First-principles data

fluorinated wurtzite ZnO(10-10), with 11.9 F per nm², surface Zn atom (bonded to 2 O and 2 F, and to O of the adsorbate; 1.0 Å below the adsorbate-free surface's top heavy atom) beside intact adsorbed RuO4, coverage 0.75 per nm² by r²SCAN+rVV10 (remark: the surface is metastable, as it has a lower form) → minimum bond distance r_min(Zn–O) 1.89 angstrom, maximum bond distance r_max(Zn–O) 2.14 angstrom, minimum bond distance r_min(Zn–F) 1.96 angstrom, maximum bond distance r_max(Zn–F) 2.03 angstrom, interatomic distance of the Zn-O bond (substrate to adsorbate) 2.13 angstrom
bare anatase TiO2(101), ordered monolayer of the phosphonic acid C11H23O3P (R-PO(OH)2 → RPO3H* + H*, R = undec-10-enyl, H* on a surface anion), 2.58 molecules per nm², 1 per cell by rev-vdW-DF2 → tail gauche bond count 0 per cell, average number of molecule–surface bonds 2 per molecule, bond length ⟨r(O_mol–Ti_surf)⟩ 2.04 angstrom